DFT results

| crystal | space group | theory | remark | result |
|---|---|---|---|---|
| Ti3Mn5In | Imm2, No. 44 | PBEsol | - | mean bond length at the Mn site for 12-fold coordination 2.641 Å |
| Mn2FePt4Ni4 | Immm | r2SCAN | - | mean bond length at the Mn site for 12-fold coordination 2.659 Å |
| Fe2PdMnCo5 | Cm | PBEsol | doubtful | mean bond length at the Mn site for 12-fold coordination 2.473 Å; mean bond length at the Co site for 12-fold coordination 2.495 Å |
| CrMnNi4 | Amm2, No. 38 | PBEsol | doubtful | mean bond length at the Mn site for 12-fold coordination 2.463 Å |